DFT results

[r²SCAN] PdSe2 in Pa-3, Mo substituting for Pd, 1 in 8: lattice constant a = 6.213 angstrom, average nearest-neighbor distance at the 6-coordinate dopant site = 2.521 angstrom, volumetric strain based on volume per atom = -1.134 %
[HISS+SOC] CaPt₂Ga₂ (100) in P4/nmm, 8.2 Å film: computed band-gap energy = 0.0 eV
[r²SCAN] Ga₆As₅Sb in P3m1, cadmium substituting for gallium (CdGa) (site 2 of 6), 1 in 18: lattice constant a = 4.073 angstrom, cell parameter along the c axis = 19.99 angstrom, average nearest-neighbor distance at the 4-coordinate dopant site = 2.601 angstrom, volumetric strain based on volume per atom = 0.901 %
[r²SCAN] Sc₄Pt₂CuZn, (112̄0)-oriented film, about 9 Å thick ({110} on the underlying cubic axes), with Ni for the outermost Cu: average DOS within approximately ±0.2 eV of the Fermi level = 0.750 states/eV per atom
[PET-OMat-S (machine-learned potential)] NbCo₂Cu (110) in Fm3̄m, 6.1 Å film: specific surface energy = 2.2 J m⁻²
[GGA-PBEsol] In5N2PAs2 in Imm2, (100) surface, 5.9 Å film: electron affinity χ = 4.4 eV
[evGW0@r2SCAN] Zr₃SnO₈ in Immm: computed band-gap energy = 4.5 eV
[GGA-PBEsol] ordered Sc₀.₂₅Ga₀.₅Al₀.₂₅N in P4̄m2, neutral gallium vacancy defect (VGa), 32-atom cell, from the pure elements (remark: doubtful: the cell, or its vacuum, may be too small for this result): defect formation energy = 6.5 eV